formula & system & method & remark & result \\
\hline
Si(100)-(2×1), with one H on each dimer atom & etch step (*Si)2(*SiH)GeH + H2O2(g) → (*Si)2GeH(OH) + *SiH(OH) (H2O2 breaking the Ge-Si dimer bond; Ge in place of the reacting Si atom), 1.18 nm² cell & r2SCAN+rVV10 & not checked against measurements & adsorption energy before reaction (negative if bound) -0.25 eV; product energy with respect to the separated reactants -4.58 eV \\
SiO$_2$(101) surface in the α-cristobalite phase with a silanol number of 4.9 OH/nm² (single silanols) & etch step (*O)Si(OH)3 + H2O(g) → *OH + Si(OH)4(g) (H2O breaking the last Si-O back bond; once the site has reacted with 2 H2O), supercell cross-section 1.63 nm² & RPBE//r2SCAN+rVV10 & not checked against measurements & reactant adsorption energy (negative if bound) -0.41 eV; reaction energy ΔE$_r$ (free reactants → free products) -0.12 eV; reaction energy E$_{rxn}$ (separated reactants to separated products, best of the sites sampled) -0.15 eV; energy of reaction from infinitely separated reactants to surface-bound products prior to desorption -0.24 eV; E$_{des}$ of the gaseous product 0.12 eV \\